Calculated properties

The reaction MoCl5 → MoCl4* + Cl* at a full inhibitor layer of butylphosphonic acid (bound by BuPO3H2 → PC4H10O3* + ½ H2; 5.6 per nm²), less one molecule per cell, on bare (100) face of TiN (1.78 nm² supercell) was studied in r2SCAN+rVV10 (remark: not checked against measurements; an unconfirmed saddle), where its transition-state energy (relative to the separated reactants) equals -1.00 eV and its shift of the transition-state energy by the inhibitor (inhibited less uninhibited surface, each at its best site) equals 4.63 eV.
Within r2SCAN+rVV10, the reaction [C2H3O2]* + Mo(CO)6 → [C2H3O2]Mo(CO)5* + CO at a full inhibitor layer of acetic acid (bound by AcOH → C2H3O2* + ½ H2; 7.4 per nm²) on clean W(110) (1.48 nm² supercell) (remark: not checked against measurements) is found to have a transition-state energy (relative to the separated reactants) of 0.96 eV, an activation barrier (from the adsorbed state) of 1.35 eV, a reaction energy (from the separated reactants to the adsorbed products) of 0.18 eV and a reaction energy (from the separated reactants to the separated products) of 0.32 eV.